r2SCAN on HSE06 geometries run on α-quartz silicon(IV) oxide [P3221, trigonal], point defect C(i), charge -1, spin 1/2, about C1 symmetry, nucleus: O with 2 Si at 1.61 to 1.63 Å, 2.87 Å from the atom with the most spin, the lower in isotropic coupling's size of 2 such (remark: in a test radical the isotropic part was over 25% off the all-electron value) finished: a_iso(¹⁷O) = -4.22 MHz, anisotropic ¹⁷O hyperfine coupling constant b (A∥ = a + 2b) = -1.75 MHz
r2SCAN on r2SCAN+rVV10 geometries run on 180° domain boundary on (10-10) in wurtzite Al0.500Mg0.250Ti0.250N, IDB* zigzag wall, one random alloy configuration, 216-site supercell (remark: not checked against measurements) finished: EDW = 163 mJ/m², average barrier to domain-wall displacement by one step with the wall constrained to stay planar = 278 mJ/m²
rev-vdW-DF2 run on bare Cu(100), ordered monolayer of the phosphonic acid C12H27O3P (R-PO(OH)2 → RPO3* + H2, R = dodecyl), 3.94 molecules per nm², 1 per cell (remark: this kind of calculation missed its lab check) finished: coating thickness t (highest atom of the surface before coating to highest atom of the monolayer, H ignored) = 13.9 Å
r2SCAN+rVV10 run on diamond (100) surface, initially bare with (2×1) symmetric dimers, with 7.9 × 10¹⁴ F atoms/cm² adsorbed, periodic surface cell, 1.01 nm² in area (remark: r2SCAN+rVV10's magnetism here may be an artefact; this method missed its lab check on level shifts) finished: Ev of the slab relative to E_vac = -7.45 eV, conduction band minimum of the slab relative to vacuum = -4.76 eV